Simulation summary

We ran PBEsol on a sheet of Zr2Te3Se (remark: doubtful: the cell and its end members may not have kept one structure) and found that its E_mix (reference: ZrTe2 and ZrSe2 sheets of the same type) is 3.312 meV/atom.
We ran HSE06 on an isolated sheet of ZrTeSe (remark: doubtful: it includes the strain energy of another functional's geometry) and found that its E_mix (reference: ZrTe2 and ZrSe2 sheets of the same type) is 15.62 meV/atom.
When an isolated sheet of ordered ZrTe0.5Se1.5 is calculated with PBEsol (remark: doubtful: the cell and its end members may not have kept one structure), the E_mix (reference: ZrTe2 and ZrSe2 sheets of the same type) is 6.219 meV/atom.